| crystal | symmetry | system | functional | surface formation energy [J/m^2] |
|---|---|---|---|---|
| calcium magnesium gold oxide Ca₂₄Mg₇AuO₃₂ | C2/m | (201) surface plane | r2SCAN | 0.7 |